{"formula": "tantalum", "sg": "Im-3m, no. 229", "case": "randomly placed Zn atoms on Ta sites, concentration of 6.0 per 100 host sites, no thermal vibrations, isotropic average", "xc": "r²SCAN + Kubo-Greenwood on PBEsol geometries", "residual (zero-temperature) resistivity [μΩ cm]": 30.7, "ρ_res/c (c = defect concentration) [μΩ cm per % of sites]": 5.1}